First-principles data

Within RPBE//r2SCAN+rVV10, the etch step (*NH)2(*O)SiF + H2O(g) → (*NH)(*O)SiF(OH) + *NH2 (H2O breaking the Si-N back bond; NH in place of two of the site's O neighbours) on α-cristobalite SiO2(101) with 4.9 single silanols per nm² (1.63 nm² cell) (remark: r2SCAN+rVV10 missed its lab check on barriers) is found to have an activation energy E_a, referenced to the adsorbed state of 1.46 eV, a relative energy of the transition state, with the separated reactants as zero of 1.13 eV and a reverse barrier height referenced to an intermediate of 0.66 eV.

The etch step (*Si)3Si(OH) + HBr(g) → (*Si)3SiBr + H2O(g) (HBr replacing OH) on (111)-oriented Si with 100% of its top-layer atoms carrying one OH apiece (1.15 nm² slab model) was studied in HSE06-D3(BJ)//r2SCAN+rVV10 with a CCSD(T) cluster correction (remark: r2SCAN+rVV10 missed its lab check on barriers; a higher saddle may lie on the way; the saddle covers only a later part of the step), where its activation energy barrier with the start of the path taken as zero equals 0.59 eV and its transition-state energy minus the sum of the isolated reactant energies equals 0.13 eV.